Calculated properties

compound	symmetry	system	theory	remark	result
clean InP (110) facet	-	reaction Te (adatom) + P (top layer) → Te (top layer) + P (adatom) (incorporation of an adatom), A = 1.47 nm² per surface cell	r²SCAN+rVV10	-	Bader charge of Te as an adatom -0.26 e; Bader charge of the Te atom in the top layer -0.60 e
five-coordinate site of ScF3(100)	-	reaction Sc(C2H5)* + F* + C2H6(g) → Sc(C2H5)2* + HF(g) at a top Sc atom (originally bonded to 5 F), surface area of 1.62 nm² per cell	ωB97M-V//r²SCAN+rVV10	not checked against measurements; includes a rearrangement of the surface	reaction energy for uptake of the ligand 2.51 eV
AlH(CH3)2(ads) on NiAl(110) (Al/Ni-terminated, precovered with Cp at 3.7 × 10¹⁴ cm⁻²)	-	in-plane cell area 1.64 nm²	rev-vdW-DF2	this method missed its lab check on clean surfaces; the layer rearranges into a higher form than its reference, and a lower one may exist; the clean surface's cell may differ in width	adsorption energy difference from the bare surface (positive if weaker) 0.48 eV
cobalt aluminide	Pm-3m	under uniaxial tension along [100], all other stress components relaxed	DFT-r2SCAN	run without spin, though a magnetic state lies lower at the highest stress	stored elastic energy at 15% elongation 120.9 meV/atom; stored elastic energy at 17.5% elongation 152.9 meV/atom; stored elastic energy at 20% elongation 185.4 meV/atom; stored elastic energy at 22.5% elongation 218.8 meV/atom; stored elastic energy at 25% elongation 253.3 meV/atom
gas-phase protolysis TaH2Cp2I + HI → TaHCp2I2 + H2	-	-	transition-state theory with Eckart tunneling on ωB97M-V//ωB97X-D3(BJ)	this method missed its lab check on rates	log10 of the per-collision reaction probability at 100 °C in the high-pressure limit -7.8; log10 of the per-collision reaction probability at 200 °C in the high-pressure limit -6.9; log10 of the per-collision reaction probability at 300 °C in the high-pressure limit -6.2; log10 of the per-collision reaction probability at 400 °C in the high-pressure limit -5.8
tungsten	Pm-3n	Cl interstitial, ground-state configuration, Cl adjacent to 5 W, Cl2 gas as the Cl reservoir	r²SCAN+rVV10 on rescaled r²SCAN geometries	not checked against measurements	solution energy E_sol excluding zero-point energy 6.18 eV; heat of solution with the ZPE correction calculated in r2SCAN 6.25 eV
bilayer of α-In2Se3-type Al2Te3 (fourfold side down) in AbBcA BcCaB stacking	-	site letters run upward through the stack, cations lowercase and anions uppercase	r²SCAN+rVV10	not checked against measurements; rough, as the gap is nearly or fully closed	electrostatic potential step Δφ across the slab (vacuum above minus below) -2534.8 mV; interlayer charge transfer (electrons moved from the lower to the upper layer) -6.58 ×10¹² cm⁻²
a-InGaZnO4 with OH coverage of 6.9 nm⁻²	-	O atom (in C6H14O2Ti; bonded to C and Ti; one of 2 alike) of the adsorbed product of the step O-H* + O-Ti(OiPr)3* → (O)2Ti(OiPr)2* + iPrOH (earlier: Ti(OiPr)4 binds at O-H and loses OiPr as iPrOH), surface concentration Γ = 0.86 nm⁻²	r²SCAN+rVV10	one small patch, and a learned potential made the glass; the surface is metastable, as it has a lower form; the product may have lower forms	d(O–C) 1.42 Å; d(O–Ti) 1.81 Å; vertical offset Δz from the highest non-H atom of the pre-adsorption surface 2.3 Å
nitrogen dangling bond with two Si neighbours and one Ga neighbour plus an added F atom, near the interface of Si3N4 grown on the polar faces of Al0.25Ga0.75N	-	1.4 Å on the a-Si3N4 side of interface 1, Al0.25Ga0.75N(0001) metal face	TASK	one site in one model; one charge is only metastable; the glass itself may hold the carrier; a lower structure may be missing; the passivant doesn't stay bonded at the defect; the defect moves or rebonds away from this site; a nearby site is lower; a lower state of another sort isn't counted; the same calculation in HSE06 missed its lab check	(0/-1) charge transition level above the VBM of Al0.25Ga0.75N 0.24 eV
hydroxyl-covered m-ZrO2(-111) bearing 4.5 bridging OH/nm²	-	ordered monolayer of the silanetriol C8H20O3Si (O-H* + R-Si(OH)3 → O-Si(OH)2R* + H2O, R = octyl), Γ = 4.51 molecules nm⁻², 2/cell	r²SCAN+rVV10 on rev-vdW-DF2 geometries	not checked against measurements; the silanes aren't cross-linked; includes a rearrangement of the surface	monolayer formation energy per molecule from the uncoated substrate and the vapor (negative values favorable) -1.68 eV
amorphous gallium zinc oxide with an atomic Ga:Zn ratio of 1:2	-	O atom (bonded to 1 Ga and 3 Zn; 3.86 Å from the defect) at an O vacancy holding one H (charge +1; as H on metal; the missing O was bonded to 2 Ga and 1 Zn; nearest metals Zn at 1.9 Å, Ga at 2.0 Å, Ga at 2.4 Å, Zn at 3.2 Å and Ga at 3.3 Å)	DFT-r2SCAN	such values missed their lab check; a learned potential made the glass	nuclear quadrupole coupling constant C_Q of ¹⁷O -2.11 MHz; asymmetry parameter η of the electric field gradient tensor 0.86
reaction of GeCl4 with H2O2 to form GeCl3OOH and HCl in the gas phase	-	-	ωB97X-D3(BJ)	-	ΔS of reaction at 1 bar and 298 K 4.4 J/(mol K); ΣZPE(products) − ΣZPE(reactants) -9.7 kJ/mol
reaction of Hf(OH)I3 with H2O to form Hf(OH)2I2 and HI in the gas phase	-	-	CCSD(T)//ωB97X-D3(BJ)	the same calculation in ωB97M-V missed its lab check on transition metals' reaction enthalpies	H(products) − H(reactants) at 298 K 5.8 kJ/mol
molybdenum phosphide	P-6m2	migration of the C interstitial	RPBE on rescaled r²SCAN geometries	not checked against measurements	E_m (3D diffusion, without ZPE) 1.74 eV; E_m for 3D diffusion (incl. r2SCAN ZPE) 1.74 eV
interstitial Ta in amorphous Al2O3	-	charge q = +3, E_F − E_VBM = E_g/2, mean of the per-cell minimum-energy sites	DD-PBE0 on r²SCAN geometries	not checked against measurements; a learned potential made the glass	dissolution energy with respect to a free Ta atom -7.56 eV
clean hexagonal La2O3(0001)	-	O atom (bonded to Mo, and to La of the surface; one of 2 alike) of intact adsorbed MoO2Cl2, surface concentration Γ = 0.83 nm⁻²	r²SCAN ΔSCF on r²SCAN+rVV10 geometries	its lab check passed, but had no case like this; a little less sure, as it converged slowly	O 1s core ionization energy (relative to the vacuum level of the surface with no adsorbate, calibrated using one experimental peak) 535.43 eV